When NbW2MoTe8 [Pmm2] is calculated with r2SCAN-L (remark: doubtful: the average over energy may be far from the value at the Fermi level itself, and can even change the other way), the density of states within about 0.4 eV of the Fermi level is 0.344 states/eV per atom.
We ran HSEsol on LaPtGe$_2$ [P2$_1$/m] and found that its density of states within about 0.4 eV of the Fermi level is 0.316 states/eV per atom.
When a neutral La vacancy in La2Ir4AlSn3 [P-4m2] (30-atom cell) is calculated with HSE06 hybrid DFT, the density of states within about 0.4 eV of the Fermi level is 0.483 states/eV per atom.
When the point defect N$_{\mathrm{i}}^{0}$ in Ca$_2$Mg$_3$Zn [P6$_3$/mmc] (periodic cell with 36 atoms) is calculated with DFT (PBEsol), the density of states within about 0.4 eV of the Fermi level is 0.578 states/eV per atom.
When K$_2$Sc$_2$Bi$_2$Se [I4/mmm] is calculated with DFT-LDA, the density of states within about 0.4 eV of the Fermi level is 0.358 states/eV per atom.
When κ-Zr$_9$Mo$_4$O$_3$ is calculated with PBEsol+U, the density of states within about 0.4 eV of the Fermi level is 0.692 states/eV per atom.
We ran sX-LDA on HfTaIr6 [Fm-3m] and found that its density of states within about 0.4 eV of the Fermi level is 0.382 states/eV per atom.
We ran mBEEF on Al4Zr2C5 [C2/m] and found that its density of states within about 0.4 eV of the Fermi level is 0.150 states/eV per atom.
We ran r2SCAN+SOC on Ti$_2$TaSn [P4$_2$/mmc] and found that its density of states within about 0.4 eV of the Fermi level is 1.314 states/eV per atom.
We ran r2SCAN meta-GGA on Bi substituting for Sc (site 2 of 2) in Sc3S4 [Cmmm] (1 in 12) and found that its density of states within about 0.4 eV of the Fermi level is 0.323 states/eV per atom.
We ran OFR2 on the point defect Nb$_{\mathrm{Hf}}^{0}$ (site 5 of 5) in TiHf$_5$NbC$_7$ [Cm] (periodic cell with 42 atoms) and found that its density of states within about 0.4 eV of the Fermi level is 0.203 states/eV per atom.
We ran DFT (PBEsol) on BaPdSiGe2 [Fmm2] and found that its density of states within about 0.4 eV of the Fermi level is 0.357 states/eV per atom.